First-principles data

With PBEsol, we obtain for VCu2Al (space group Fm-3m) (remark: doubtful: two programs disagree under PBEsol) a n(589 nm) of 2.854 and a k at 589 nm of 2.137.